First-principles data

According to RPBE//rev-vdW-DF2, CCHCHCHC* → CHCHCHC* + C* on Si-terminated Mo3Si(110) (remark: not checked against measurements) has a reaction energy (each species adsorbed separately) of 0.94 eV.

At the optB88-vdW//rev-vdW-DF2 level, AlH* → Al* + H* on W(110) (remark: this method puts whole depositions too far uphill) shows a reaction energy (each species adsorbed separately) of -0.32 eV.

According to rev-vdW-DF2//r2SCAN+rVV10, the reaction O-H* + O-Zr(NEtMe)3* → (O)2Zr(NEtMe)2* + HNEtMe (later ligand exchange; following O-H* + Zr(NEtMe)4 → O-Zr(NEtMe)3* + HNEtMe; the grafted Zr is bonded to one O of the surface) on amorphous SiO2 with 4.1 OH/nm² (periodic surface cell, 1.45 nm²) (remark: not checked against measurements; may be largely strain; one patch of a glass that a learned potential made) has a reaction energy (to the separated products) of -0.07 eV, a reaction energy (to the adsorbed products, before desorption) of -0.67 eV and a desorption energy of the gaseous product of 0.60 eV.

According to r2SCAN+rVV10, the reaction Ru(EtCp)2 → Ru(EtCp)* + EtCp* (Ru(EtCp)2 = bis(ethylcyclopentadienyl)ruthenium) at a full inhibitor layer of iodoethane (bound by EtI → C2H5* + I*; 2.7 per nm²), less one molecule per cell, on pristine Cu(111) (simulation cell cross-section 1.48 nm²) (remark: not checked against measurements; the inhibitors move aside, over an unknown barrier) has a reaction energy (from the separated reactants to the adsorbed products) of -0.30 eV.